Computed values

We ran AM05 on a (11$\bar{2}$0)-oriented rhombohedral InAu$_{4}$Sc$_{2}$Mg surface in R$\bar{3}$m (4.7 Å slab) and found that its work function is 3.86 eV.
When a (11$\bar{2}$0)-oriented trigonal Au$_{2}$NiSb$_{6}$ surface in P$\bar{3}$1m (10.2 Å slab) is calculated with optB88-vdW, the work function is 4.67 eV.
When the (110) surface of CrAl4 in I4/m (9.1 Å film) is calculated with PBEsol, the work function is 4.05 eV.
When a (010)-oriented monoclinic Mo$_{2}$V surface in P2$_{1}$/m (10.9 Å slab) is calculated with rMS-RPBEl, the work function is 4.42 eV.
We ran vdW-DF3-opt1 on a (100)-oriented tetragonal Ga$_{2}$ZnMgSr surface in I$\bar{4}$m2 (4.4 Å slab) and found that its work function is 3.16 eV.
We ran r2SCAN+SOC on a (100)-oriented tetragonal Pd$_{7}$ScGe$_{2}$ surface in I4/mmm (8.0 Å slab) and found that its work function is 4.56 eV.
When a nanosheet of TaHfS2Se2 is calculated with r2SCAN+rVV10 (remark: doubtful), the work function is 4.93 eV.
When a (001)-oriented orthorhombic RhLaGe$_{2}$ surface in Cmcm (6.5 Å slab) is calculated with r2SCAN, the work function is 3.89 eV.
We ran PBEsol on a slab cut parallel to the (0001) plane of titanium digermanide (TiGe$_{2}$) (roughly 11 Å in thickness, outermost Ti sites occupied by Ta) and found that its work function is 4.29 eV.
When a (010)-oriented orthorhombic Al$_{6}$Fe$_{5}$Mn surface in Cmmm (6.1 Å slab) is calculated with HSE06 (remark: doubtful), the work function is 4.62 eV.
We ran PBEsol on a (11$\bar{2}$0)-oriented rhombohedral ZnCuPt$_{2}$Sc$_{4}$ surface in R$\bar{3}$m (9.2 Å slab) and found that its work function is 3.64 eV.
We ran r2SCAN+SOC on a (10$\bar{1}$0)-oriented hexagonal GaHf$_{2}$N surface in P6$_{3}$/mmc (11.0 Å slab) and found that its work function is 3.96 eV.
We ran HSE12s on a (110)-oriented orthorhombic PtRhW surface in Imm2 (8.9 Å slab) and found that its work function is 5.14 eV.
We ran optPBE-vdW on a (101)-oriented tetragonal Sc$_{3}$Y$_{4}$ surface in I4/mmm (13.6 Å slab) and found that its work function is 3.26 eV.
We ran HSE06 on a (010)-oriented orthorhombic Mo$_{2}$WTa$_{2}$ surface in Fmm2 (4.6 Å slab) and found that its work function is 4.69 eV.
When a (100)-oriented tetragonal Hg$_{3}$SnS$_{4}$ surface in I$\bar{4}$2m (9.0 Å slab) is calculated with r2SCAN, the work function is 4.34 eV.
When a (100)-oriented orthorhombic WRuO$_{5}$ surface in Pmma (9.6 Å slab) is calculated with HSE06 (remark: doubtful: the k-mesh, or the interpolation on it, may be too coarse), the work function is 4.51 eV.
When the (001) surface of ZrCuSi in Pnma (3.6 Å film) is calculated with PBEsol, the work function is 3.54 eV.
When a slab cut parallel to the (0001) plane of In$_{3}$Au$_{2}$ (approximately 13 Å thick) is calculated with LDA, the work function is 3.94 eV.
When a (100)-oriented tetragonal FeMnLaSi$_{2}$ surface in I$\bar{4}$m2 (4.0 Å slab) is calculated with PBEsol, the work function is 3.66 eV.
We ran r2SCAN on a (100)-oriented orthorhombic NbTa$_{3}$N$_{4}$ surface in Imm2 (5.9 Å slab) and found that its work function is 4.44 eV.
We ran HSE06 on a (001)-oriented orthorhombic PtMg$_{2}$Sr surface in Cmcm (4.1 Å slab) and found that its work function is 3.13 eV.
We ran HSE12 on the (110) surface of MgRuNiAl in F-43m (12.6 Å film) and found that its work function is 4.41 eV.
When the (010) surface of Ba2CaNbO6 in C2/m (5.9 Å film) is calculated with r2SCAN, the work function is 5.22 eV.